Simulation summary

Np (P4/nmm)
functional: SOGGA
density of electronic states g(E) within roughly 0.4 eV on either side of the Fermi level: 2.543 states/eV per atom

AlPt₁₃Pd₂ (P4/mmm), dopants far apart
functional: r2SCAN+SOC
density of electronic states g(E) within roughly 0.4 eV on either side of the Fermi level: 1.133 states/eV per atom

Pt2Ni2GeSi (P4mm), neutral Ge-on-Ni antisite, 24-atom cell
functional: TM
density of electronic states g(E) within roughly 0.4 eV on either side of the Fermi level: 0.409 states/eV per atom

Nb₆FeAs₂ (P31m), neutral Nb monovacancy (V_Nb) (12-fold site), supercell of 27 atoms
functional: DFT-PBEsol
density of electronic states g(E) within roughly 0.4 eV on either side of the Fermi level: 0.696 states/eV per atom

Sn₅Ge₉ (Cm), neutral Ge-on-Sn antisite (Ge_Sn) (site 5 of 5), supercell of 42 atoms
functional: LAK
density of electronic states g(E) within roughly 0.4 eV on either side of the Fermi level: 0.042 states/eV per atom

NaCu4S4 (P-3m1), Cl substituting for S (next to 3 Cu and 1 S), 25% Cl
functional: DFT-PBEsol
density of electronic states g(E) within roughly 0.4 eV on either side of the Fermi level: 0.687 states/eV per atom

Ce₂InGe₂ (P4/mbm)
functional: DFT-PBEsol
density of electronic states g(E) within roughly 0.4 eV on either side of the Fermi level: 3.291 states/eV per atom
near-E_F spin polarization: 47.15 %
Hill-averaged shear modulus G_H: 44.81 GPa
polycrystalline Young's modulus (Hill): 111.4 GPa
C11: 103.8 GPa
C12: 43.15 GPa

SrMgCu2Si2 (P-3m1), neutral H interstitial, 24-atom cell
functional: DFT-PBEsol
density of electronic states g(E) within roughly 0.4 eV on either side of the Fermi level: 0.352 states/eV per atom

C15 CaPd₂, Na substituting for Ca (Na_Ca), Na doping level: 25%
functional: DFT-PBEsol
density of electronic states g(E) within roughly 0.4 eV on either side of the Fermi level: 0.476 states/eV per atom

Zr6FeCo5 (Cmmm)
functional: PBEsol+SOC
density of electronic states g(E) within roughly 0.4 eV on either side of the Fermi level: 0.925 states/eV per atom
maximum spin magnetic moment on a single atom: 1.003 μB
max. abs. orbital moment on a single atom: 0.055 μB

W₃Mo₅ (Pmm2)
functional: DFT-HSE06
density of electronic states g(E) within roughly 0.4 eV on either side of the Fermi level: 0.399 states/eV per atom

PdAu₄Ag₄ (I4/mmm), Pt substituting for Ag (Pt_Ag), substituted fraction x = 1/12
functional: DFT (LDA)
density of electronic states g(E) within roughly 0.4 eV on either side of the Fermi level: 0.314 states/eV per atom

SrMg₂PtGe (I4mm), In substituting for Mg (In_Mg), substituted fraction x = 1/10
functional: optPBE-vdW
density of electronic states g(E) within roughly 0.4 eV on either side of the Fermi level: 0.426 states/eV per atom

HfZr₃TiN₅ (I4mm), O substituting for N (O_N) (next to 1 Hf, 1 Ti and 4 Zr), O doping level: 4%
functional: DFT-PBEsol
density of electronic states g(E) within roughly 0.4 eV on either side of the Fermi level: 0.364 states/eV per atom

Pt8Al21 (I41/a), Co substituting for Pt (10-fold site), 1 in 16
functional: r2SCAN+SOC
density of electronic states g(E) within roughly 0.4 eV on either side of the Fermi level: 0.200 states/eV per atom

VCu₂Ni (I4̄m2)
functional: DFT-PBEsol
remark: doubtful: it relaxed to a cell whose proportions differ from the given one's by over 8%
density of electronic states g(E) within roughly 0.4 eV on either side of the Fermi level: 0.991 states/eV per atom
near-E_F spin polarization: 12.81 %
maximum spin magnetic moment on a single atom: 0.719 μB
excess enthalpy over a mechanical mixture of I4/mmm VNi₃ and I4/mmm VCu₃: 32.60 meV atom⁻¹

Mg₂TaAlB₈ (P6/mmm), neutral Al monovacancy (V_Al), supercell of 48 atoms
functional: DFT-r2SCAN
density of electronic states g(E) within roughly 0.4 eV on either side of the Fermi level: 0.190 states/eV per atom

Zr4TaNb3N8 (Amm2)
functional: HSEsol
density of electronic states g(E) within roughly 0.4 eV on either side of the Fermi level: 0.324 states/eV per atom

HfCu₄Zn (F4̄3m), Zr substituting for Hf (Zr_Hf), substituted fraction x = 1/4
functional: BLYP
density of electronic states g(E) within roughly 0.4 eV on either side of the Fermi level: 0.318 states/eV per atom

ScSnO₂ (R3̄m), neutral Sn monovacancy (V_Sn), supercell of 28 atoms
functional: DFT-HSE06
density of electronic states g(E) within roughly 0.4 eV on either side of the Fermi level: 0.079 states/eV per atom

Ta3Mo (I4/mmm), neutral Ta vacancy (site 2 of 3), 32-atom cell
functional: DFT-PBEsol
density of electronic states g(E) within roughly 0.4 eV on either side of the Fermi level: 1.076 states/eV per atom

Ta6Mo5Co (Immm)
functional: r2SCAN+rVV10
density of electronic states g(E) within roughly 0.4 eV on either side of the Fermi level: 0.584 states/eV per atom

TiPt₄Pd₃Si₈ (Pm), Ga substituting for Pt (Ga_Pt) (site 3 of 4), substituted fraction x = 1/8
functional: DFT-r2SCAN
density of electronic states g(E) within roughly 0.4 eV on either side of the Fermi level: 0.343 states/eV per atom

Mg₃Ir₂CuIn₃ (P6̄2m), Ca substituting for Mg (Ca_Mg), substituted fraction x = 1/9
functional: DFT-r2SCAN
density of electronic states g(E) within roughly 0.4 eV on either side of the Fermi level: 0.395 states/eV per atom

CrB-type NbB, S substituting for B (S_B), substituted fraction x = 1/14
functional: DFT-r2SCAN
density of electronic states g(E) within roughly 0.4 eV on either side of the Fermi level: 0.305 states/eV per atom

Pd₇CuAs₂ (I4/mmm)
functional: r2SCAN+SOC
density of electronic states g(E) within roughly 0.4 eV on either side of the Fermi level: 0.463 states/eV per atom

ZrTiZn₄ (F4̄3m), neutral Zr monovacancy (V_Zr), supercell of 24 atoms
functional: v2-sregTM
density of electronic states g(E) within roughly 0.4 eV on either side of the Fermi level: 0.651 states/eV per atom
near-E_F spin polarization: -7.70 %
maximum spin magnetic moment on a single atom: 0.934 μB

Ti₂SnS₂SeTe₃ (P1)
functional: HSE06+D3(BJ)
density of electronic states g(E) within roughly 0.4 eV on either side of the Fermi level: 0.303 states/eV per atom

Sc₂Ti₂BiSb (I4mm), neutral Sb monovacancy (V_Sb), supercell of 30 atoms
functional: DFT-PBEsol
density of electronic states g(E) within roughly 0.4 eV on either side of the Fermi level: 1.193 states/eV per atom

NbWS₃Se, sheet
functional: DFT-HSE06
density of electronic states g(E) within roughly 0.4 eV on either side of the Fermi level: 0.288 states/eV per atom

TiTa₂W₅ (I4/mmm), neutral W-on-Ti antisite (W_Ti), supercell of 32 atoms
functional: HISS
density of electronic states g(E) within roughly 0.4 eV on either side of the Fermi level: 0.618 states/eV per atom

CaInN (P4/nmm), neutral N monovacancy (V_N), supercell of 24 atoms
functional: r2SCAN+D3(BJ)
density of electronic states g(E) within roughly 0.4 eV on either side of the Fermi level: 0.117 states/eV per atom